Computed values

1. amorphous indium gallium zinc oxide with an atomic ratio of In:Ga:Zn = 3:2:1, O atom (bonded to 3 In at 2.01 to 2.11 Å), no defects, quench #4: DFT-r2SCAN (remark: such values missed their lab check; a learned potential made the glass) quadrupole coupling C_Q of ¹⁷O 4.44 MHz, field-gradient asymmetry η 0.58
2. amorphous gallium zinc oxide with an atomic Ga:Zn ratio of 5:1, O atom (bonded to 4 Ga at 1.85 to 2.13 Å) (the lower in coupling of 2 such), no defects, quench #8: HSE06 on r²SCAN geometries (remark: such values missed their lab check; a learned potential made the glass) quadrupole coupling C_Q of ¹⁷O -3.03 MHz
3. amorphous indium gallium oxide with an atomic In:Ga ratio of 1:5, O atom (neighbours Ga at 1.84 Å (which has 4 O), Ga at 1.84 Å (4 O), Ga at 1.96 Å (5 O); 2.37 Å from the defect) at an O vacancy (charge +2; the missing O was bonded to 3 Ga; nearest metals Ga at 2.1 Å, Ga at 2.3 Å, Ga at 2.7 Å, Ga at 2.7 Å and Ga at 3.8 Å): DFT-r2SCAN (remark: such values missed their lab check; a learned potential made the glass) quadrupole coupling C_Q of ¹⁷O 4.71 MHz, field-gradient asymmetry η 0.45
4. amorphous In-Zn oxide (In:Zn = 1:2), O atom (bonded to 3 In and 1 Zn at 2.12 to 2.28 Å), defect-free, quenched sample 6: DFT-r2SCAN (remark: such values missed their lab check; a learned potential made the glass) quadrupole coupling C_Q of ¹⁷O -2.79 MHz, field-gradient asymmetry η 0.79
5. amorphous Ga-Zn oxide (Ga:Zn = 1:1), O atom (bonded to 2 Ga and 2 Zn; 2.60 Å from the defect) at an O vacancy (charge +2; the missing O was bonded to 2 Ga and 2 Zn; nearest metals Ga at 2.2 Å, Zn at 2.4 Å, Zn at 2.5 Å, Ga at 2.6 Å and Ga at 3.2 Å): LAK on r²SCAN geometries (remark: such values missed their lab check; a learned potential made the glass) quadrupole coupling C_Q of ¹⁷O 2.68 MHz
6. amorphous In-Zn oxide (In:Zn = 2:1), O atom (bonded to 2 In and 2 Zn; 3.35 Å from the defect) at an O vacancy with one H 3.7 Å away (charge -1; as H on metal; the missing O was bonded to 1 In and 2 Zn; the metals nearest to the vacant site are Zn at 1.7 Å, In at 1.8 Å, Zn at 1.8 Å, Zn at 3.0 Å and In at 3.4 Å): LAK on r²SCAN geometries (remark: such values missed their lab check; a learned potential made the glass; it may ionize in a larger cell; metals trap two of the electrons, and in HSE06 such forms are almost never as stable as charge +1; the sign means little, as η is near 1) quadrupole coupling C_Q of ¹⁷O 2.21 MHz
7. amorphous In-Ga-Zn oxide (In:Ga:Zn = 4:1:1), O atom (bonded to 3 In; 3.97 Å from the defect) at interstitial H (charge -1; as H on metal; nearest metals Ga at 1.6 Å, In at 2.0 Å, In at 3.1 Å, In at 3.3 Å and In at 3.4 Å): HSE06 on r²SCAN geometries (remark: such values missed their lab check; a learned potential made the glass; usually not the lowest form at this charge; includes a lasting rearrangement of the glass) quadrupole coupling C_Q of ¹⁷O 4.84 MHz
8. amorphous gallium zinc oxide with an atomic Ga:Zn ratio of 1:5, O atom (bonded to 1 Ga and 2 Zn at 1.81 to 1.92 Å), no defects, quench #4: DFT-r2SCAN (remark: such values missed their lab check; a learned potential made the glass) quadrupole coupling C_Q of ¹⁷O -4.41 MHz, field-gradient asymmetry η 0.76